| Formula | Space group | System | Theory | Electron affinity (EA) [eV] |
|---|---|---|---|---|
| CdZnO2 (cadmium zinc oxide) | P3m1, no. 156 | (11-20)-oriented surface, 6.9 Å film | HSE06 hybrid DFT | 4.6 |